Calculated properties

Calculations on threefold-coordinated Si atom bonded to two N and one O, close to the Si2N2O/Si(001) interface (3.4 Å into the amorphous Si2N2O from interface 2, total charge 0, reaction: Si• + HF → Si-F + H) with RPBE (remark: one path at one site in one model; the released atom ends up bonded, not free; an end point may not be fully relaxed; not checked against measurements) yield a relative energy of the final state (zero: separated neutral dangling bond and HF gas molecule) of -0.12 eV.

Calculations on the etch step (*Si)2(*SiH)SiF + HF(g) + H2O(g) → (*Si)(*SiH)SiF2 + *SiH + H2O(g) (HF breaking the Si-Si back bond, with H2O as the proton's relay; doped with As; As in place of a subsurface Si, two bonds from the site) on (100) silicon with a 2×1 dimer reconstruction and every dimer atom singly H-terminated (1.18 nm² cell) with r²SCAN+rVV10 (remark: not checked against measurements; a state is metallic, and so sensitive to the k-mesh) yield an energy of co-adsorption of both molecules prior to reaction (exothermic negative) of -0.95 eV and a reaction energy from separated reactants to separated products at the most favorable site found of -0.82 eV.

With HSE06 on r²SCAN geometries, we obtain for an O atom (neighbours Ga at 1.79 Å (which has 4 O), Zn at 1.92 Å (4 O), Zn at 1.97 Å (4 O); 2.52 Å from the defect) at an O vacancy holding one H (charge -1; as H on metal; the missing O was bonded to 2 Ga and 1 Zn; nearest metals Ga at 1.2 Å, Ga at 1.8 Å, Zn at 2.1 Å, Ga at 3.4 Å and Ga at 3.7 Å) in non-crystalline Ga-Zn oxide of metal composition Ga:Zn = 1:1 (remark: such values missed their lab check; a learned potential made the glass; metals trap two of the electrons; the sign means little, as η is near 1) a C_Q(¹⁷O) of -6.45 MHz and a η (EFG) of 0.93.

Calculations on one impact of a neutral 35 eV Ar atom on F-bearing amorphous Al2O3, rearranged (incident along the normal, aimed at a point 0.1 Å from the highest Al atom, on a line that passes 0.84 Å from F 1.3 Å above the top and 0.10 Å from Al at the top, slab at 0 K) with r²SCAN molecular dynamics (remark: one trajectory, not a mean; a learned potential made the glass) yield a maximum F recoil energy in the slab of 16.31 eV.

Calculations on SrO-terminated tetragonal SrTiO3(001), hydroxylated and reconstructed, with bridging OH (two Sr each) and lattice OH, and Cl in place of 5.0 OH per nm² (1.21 nm² cell) with r²SCAN+rVV10 (remark: a rebuilt layer, which a real surface needn't reach) yield a pre-modification mean Bader charge of surface Sr that becomes bonded to 2 added Cl of 1.63 e, a mean net atomic charge (Bader) after modification, surface Sr with 2 added Cl neighbours of 1.62 e, a mean interatomic distance, prior to modification, along the Sr–O back bonds that stay intact, for surface Sr binding 2 added Cl of 2.626 Å and a mean d(Sr–O) of intact back bonds, post-modification, surface Sr with 2 added Cl of 2.647 Å.

Calculations on the etch step (*O)Si(OH)3 + H2O(g) + H2O(g) → *OH + H2O(g) + Si(OH)4(g) (H2O breaking the last Si-O back bond, with a second H2O as the proton's relay; once the site has reacted with 2 H2O) on SiO2 (amorphous, OH surface density 4.1/nm²) (at the Si that starts bonded to O at 1.62, O at 1.63, O at 1.63 and O at 1.63 Å, whose 1.63 Å bond breaks, 1.45 nm² cell) with HSE06-D3(BJ)//r²SCAN+rVV10 (remark: one patch of a glass that a learned potential made; one site of one small amorphous model; the saddle may be that of another motion; the surface is metastable, as it has a lower form) yield a theoretical thin-slab bandgap (transition state, surface states included) of 7.00 eV.

With HSE06 on r²SCAN geometries, we obtain for an O atom (bonded to 1 Ga and 3 Zn; 2.70 Å from the defect) at interstitial H (charge -1; as a hydroxyl; nearest metals In at 2.4 Å, Zn at 2.4 Å, In at 2.5 Å, Ga at 2.6 Å and In at 3.1 Å) in a-InGaZnO (In:Ga:Zn = 3:2:1) (remark: such values missed their lab check; a learned potential made the glass; metals trap two of the electrons, and in HSE06 such forms are almost never as stable as charge +1; the sign means little, as η is near 1) a C_Q(¹⁷O) of 3.97 MHz.

With a mean-field microkinetic model on RPBE//rev-vdW-DF2 (worse than guessing on published processes), we obtain for thermal ALD of CoSi on Co/Si-terminated CoSi(100) from CoCp2, then SiH3N(CH3)2 (doses: 10 Pa for 2 s then 100 Pa for 10 s, with 5 s purges) (remark: this model missed its lab check; growth from the precursor alone may be false; the model has no sink for the precursor's carbon, so any that stays limits growth; no growth of CoSi, with solid C favoured; that may be false, as this functional puts deposition too far uphill) a net Co atom uptake per ALD cycle at 400 °C of 0.013 atoms/nm² and a net Si atom uptake per ALD cycle at 400 °C of 0.026 atoms/nm².

Calculations on the gas-phase protolysis Ru(CH3)Cp(CO)2 + HBr → RuCpBr(CO)2 + CH4 with ωB97X-D3(BJ) yield a singlet TS entropy with respect to the isolated reactants (step 1 of 2, 298 K, 1 bar) of -139.5 J/(mol K) and a zero-point vibrational energy (ZPVE) of the transition state relative to the separated reactants for singlet step 1 of 2 of -1.3 kJ mol⁻¹.

Calculations on SrF2 in Fm-3m (fluorite-type structure, in tension along [110], other stresses relaxed) with r2SCAN meta-GGA (remark: past the first instability in r2SCAN) yield a σ_true at 15% tensile strain of 9.93 GPa, a σ_true at 17.5% tensile strain of 10.7 GPa, a σ_true at 20% tensile strain of 11.2 GPa, a σ_true at 22.5% tensile strain of 11.5 GPa, a σ_true at 25% tensile strain of 11.6 GPa and a σ_true at 27.5% tensile strain of 11.6 GPa.

Calculations on W substituting for Si at the (131) twin boundary in C54 TiSi2 (1.37 solute atoms per nm², with a the shortest axis and c the longest) with PBEsol + Landauer transport (remark: the same calculation in r2SCAN missed its lab check on pure metals' clean boundaries; may not be converged) yield an added area-specific resistance vs. the undoped boundary of 0 fΩ m², a specific resistance (resistance × area) of 1.92 fΩ m², a mean electron reflectivity of 54.5 % and a G/A (Landauer) of 0.2834 ×10¹⁵ S/m².

Calculations on an O vacancy near the interface of amorphous HfO2 on monolayer WSe2 (4.6 Å into the amorphous HfO2 from interface 1, at a site bonded to 4 Hf) with HSE06+D3(BJ) (remark: one site in one model; one charge is only metastable; a lower structure may be missing; this method missed its lab check; includes rebonding) yield a Franck–Condon level for the +1 → +2 charge change, measured up from the VBM of monolayer WSe2 of 0.25 eV, a relaxation energy after the vertical transition from charge +1 to +2 of 1.66 eV and a ΔQ (+2/+1) of 15.6 amu^½ Å.

Calculations on Al(CH3)2 adsorbed on Al-terminated RuAl(100) precovered with 1.9 dmbd per nm² (1.61 nm² cell, dmbd: 2,3-dimethylbutadiene) with rev-vdW-DF2 (remark: this method missed its lab check on clean surfaces; the program warned about an electronic state; the clean surface's cell may differ in width) yield a ΔΔE_ads vs. clean surface (positive = weaker binding) of -0.19 eV.

With r²SCAN+rVV10, we obtain for the ligand transfer F* + AlCl(CH3)2 → Cl* + AlF(CH3)2, which hands Cl to a top Hf atom (originally bonded to 6 F) on HfF4(-111) (1.78 nm² cell) a chlorine-hafnium distance in the transition-state geometry, for the bond that forms of 2.42 Å, an aluminum-fluorine distance in the transition-state geometry, for the bond that forms of 1.78 Å, an interatomic Al-Cl distance in the activated complex (bond cleaved by the reaction) of 2.67 Å, an interatomic F-Hf distance in the activated complex (bond cleaved by the reaction) of 2.11 Å and a lower bound on the imaginary frequency of the transition state of 107 cm⁻¹.

Calculations on one nitrogen atom captured by a single vacancy in Re in P63/mmc with PBEsol on rescaled r²SCAN geometries (remark: not checked against measurements) yield a base-10 logarithm of the number of vacancies per host atom needed to bind half of the nitrogen atoms at 100 °C of -14.4, a base-10 logarithm of the number of vacancies per host atom needed to bind half of the nitrogen atoms at 400 °C of -8.4 and a base-10 logarithm of the number of vacancies per host atom needed to bind half of the nitrogen atoms at 800 °C of -5.6.

With RPBE, we obtain for a single Sb adatom at an A step (with a square microfacet) of Os(0001) an E_step − E_terrace (adatom at the lower step edge) of -1.064 eV.

With r2SCAN meta-GGA, we obtain for an excess Be atom in non-crystalline Ru70Ta30 (relaxed from the largest voids, mean over sites) (remark: a learned potential made the glass) a magnetic moment of Be at the easiest hop's saddle of 0 μ_B and a nearest-neighbour distance of Be at the saddle point of the lowest-barrier hop of 2.15 Å.

Calculations on an ordered monolayer of the amine C10H6F17N (R-NH2 → RNH2*, R = 1H,1H,2H,2H-perfluorodecyl) on bare Pd(111) (3.05 molecules per nm², 1 per cell) with rev-vdW-DF2 (remark: r2SCAN+rVV10's magnetism here may be an artefact) yield a tail gauche bond count of 0 per cell, a mean number of surface anchoring bonds of 1 per molecule and a N_ads–Pd_surf bond distance of 2.15 Å.

With RPBE at r²SCAN's lattice, we obtain for a complex of an interstitial oxygen atom and a magnesium dopant on a silicon site in 4H-SiC in P63mc (4H polytype, charge +1, Cs symmetry, local vibrational mode: the only one, mainly a stretch of C-O) a harmonic vibrational frequency of 1263 cm⁻¹.

Calculations on F on O's site next to N on O's site in HfO2 in Pca21 (charge +1, spin 1/2, on the O site with 3 Hf at a mean 2.10 Å and the O site with 3 Hf at a mean 2.10 Å, about C1 symmetry, nucleus: O with 3 Hf at 2.03 to 2.15 Å, 2.81 Å from the atom with the most spin) with HSE06 hybrid DFT (remark: the electron may be partly the host's own) yield a Fermi contact hyperfine coupling a_iso of ¹⁷O of -9.32 MHz, an anisotropic part b of the ¹⁷O hyperfine interaction (A∥ = a_iso + 2b) of -3.93 MHz, an e²qQ/h for ¹⁷O of 1.92 MHz, a quadrupole asymmetry parameter of 0.79, a net spin within the atom's Voronoi cell of 0.022 electrons and a Ns↑ − Ns↓ in the atom's PAW sphere of 0.001 electrons.

Calculations on a complex of a vacancy on the oxygen sublattice and an aluminum dopant on a zirconium site in monoclinic ZrO2 (charge +2, spin 1/2, on the O site with 3 Zr at a mean 2.09 Å, about C1 symmetry, nucleus: Zr with 6 O at 2.02 to 2.22 Å, 2.15 Å from the atom with the most spin) with HSE06 hybrid DFT (remark: the isotropic part is numerically unsure by about 3 MHz; the isotropic part lacks core polarization) yield a ⁹¹Zr hyperfine interaction tensor eigenvalue closest to zero of 13.1 MHz, a zirconium-91 principal hyperfine coupling (intermediate in magnitude) of 13.6 MHz and a ⁹¹Zr principal hyperfine coupling constant of largest magnitude of 15.0 MHz.

With HSE06 on r²SCAN geometries, we obtain for an O atom (bonded to 3 Ga; 2.82 Å from the defect) at an O vacancy with one H 3.0 Å away (charge -1; as H on metal; the missing O was bonded to 3 Ga; the metals nearest to the vacant site are Ga at 1.5 Å, Ga at 1.8 Å, Ga at 2.3 Å, Ga at 3.2 Å and Ga at 3.5 Å) in am-Ga2O3 (remark: such values missed their lab check; a learned potential made the glass; metals trap two of the electrons) a C_Q(¹⁷O) of 6.01 MHz.

With r2SCAN meta-GGA, we obtain for a Zn atom (bonded to 4 O; 3.76 Å from the defect) at an O vacancy (charge 0; the missing O was bonded to 4 Zn; nearest metals Zn at 1.6 Å, Zn at 1.8 Å, Zn at 1.9 Å, Zn at 2.1 Å and Zn at 3.5 Å) in non-crystalline In-Zn oxide of metal composition In:Zn = 1:3 (remark: not checked against measurements; a learned potential made the glass; with the core hole its sign may differ) a ΔEB(Zn 1s, initial state) with respect to the pristine-film Zn average of 0.09 eV and a Zn 1s binding energy shift without final-state effects, relative to the same atom in the absence of the defect of 0.07 eV.

With r²SCAN-D4//ωB97X-D3(BJ), we obtain for the gas-phase dissociation LaCp2Br → LaCpBr + Cp (remark: not checked against measurements) an energy required to break the bond at T = 0 K of 4.14 eV.